Computed values

Formula  Space group  experiment  Method  Result
Cu3TiTe2S2  Cmm2, #35  -  r2SCAN meta-GGA  density 5.06 g/cc; signed distance to the hull of all other phases (positive above) 58 meV/atom; E_coh 3.93 eV atom⁻¹; total DOS at the Fermi energy 0.56 per eV per atom
YInS2  R-3m, #166  -  r2SCAN meta-GGA  density 4.32 g/cc; signed distance to the hull of all other phases (positive above) 58 meV/atom; E_coh 4.73 eV atom⁻¹
CaBe2BN3  Amm2  -  r2SCAN+rVV10  density 2.30 g/cc; signed distance to the hull of all other phases (positive above) 133 meV/atom; E_coh 5.59 eV atom⁻¹
K2Be3As3  P-62m, #189  -  r2SCAN+rVV10  density 2.75 g/cc; signed distance to the hull of all other phases (positive above) 164 meV/atom; E_coh 3.15 eV atom⁻¹; total DOS at the Fermi energy 0.47 per eV per atom
Lu3Br8  P-3m1, #164  -  r2SCAN+rVV10  density 5.77 g/cc; signed distance to the hull of all other phases (positive above) 75 meV/atom; E_coh 4.25 eV atom⁻¹; total DOS at the Fermi energy 0.34 per eV per atom
tetragonal CsTcO4  -  -  r2SCAN meta-GGA  density 3.83 g/cc; signed distance to the hull of all other phases (positive above) 5 meV/atom; E_coh 4.91 eV atom⁻¹
LaSbSe  P4/nmm, #129  -  r2SCAN meta-GGA  density 6.65 g/cc; signed distance to the hull of all other phases (positive above) -106 meV/atom; E_coh 4.76 eV atom⁻¹; total DOS at the Fermi energy 0.09 per eV per atom
KOCN  R-3m  -  r2SCAN meta-GGA  density 1.70 g/cc; E_coh 5.09 eV atom⁻¹
CrSeI  Pmmn, #59  -  r2SCAN+rVV10  density 5.21 g/cc; signed distance to the hull of all other phases (positive above) 6 meV/atom; E_coh 3.38 eV atom⁻¹
ZrTiSn  I4/mmm  -  DFT (PBE)  density 6.76 g/cc; signed distance to the hull of all other phases (positive above) 15 meV/atom; E_coh 5.32 eV atom⁻¹; total DOS at the Fermi energy 0.73 per eV per atom
TaSn2  Fddd, #70  -  r2SCAN meta-GGA  density 10.36 g/cc; signed distance to the hull of all other phases (positive above) 47 meV/atom; E_coh 4.82 eV atom⁻¹; total DOS at the Fermi energy 0.51 per eV per atom
3R-ZrCl2  R3m  -  vdW-DF-cx  density 4.22 g/cc; signed distance to the hull of all other phases (positive above) -125 meV/atom
demicheleite-(I) (BiSI)  Pnma, #62  density = 6.87 g/cm³ (298 K, X-ray)  r2SCAN+D4  density 6.47 g/cc; signed distance to the hull of all other phases (positive above) -15 meV/atom
Ba3NbBi5  P6_3/mcm, #193  -  r2SCAN+rVV10  density 8.42 g/cc; E_coh 3.64 eV atom⁻¹; total DOS at the Fermi energy 0.578 per eV per atom
Ba2As  R-3m, #166  -  r2SCAN+rVV10  density 3.69 g/cc
half-Heusler HfIrAs  F-43m, #216  -  r2SCAN+rVV10  density 13.17 g/cc; signed distance to the hull of all other phases (positive above) -22 meV/atom; E_coh 6.77 eV atom⁻¹; total DOS at the Fermi energy 0.004 per eV per atom